{"compound": "ferroelectric orthorhombic hafnium oxide", "system": "Si substituting for Hf (SiHf), charge state +1, total spin 1/2, approximate point group C1", "method": "HSE06 hybrid DFT", "remark": "the electron may be partly the host's own", "net spin on all the Hf atoms [electrons]": -0.01, "net spin on all the O atoms [electrons]": 1.02, "net spin on all the Si atoms [electrons]": -0.01}